Calculated properties

Task: estimate the optB88-vdW//rev-vdW-DF2 result for the reaction Mo((CH3)3CN)2* → Mo(CH3C(CH2)(CH3)N)((CH3)3CN)* + H* on Si-terminated hexagonal MoSi2(10-11) (remark: this method puts whole depositions too far uphill).
Answer: reaction energy relative to isolated adsorbed species, without coadsorbate interactions -0.34 eV

Q: What does r2SCAN+rVV10//rev-vdW-DF2 give for the reaction Al(CH3CH(CH2)CH3)2(N(CH3)2)* → Al(CH3CH(CH2)CH3)2* + N(CH3)2* on Al-terminated Al3Ta(110) (remark: this method puts whole depositions too far uphill)?
A: The reaction energy relative to isolated adsorbed species, without coadsorbate interactions is 0.32 eV.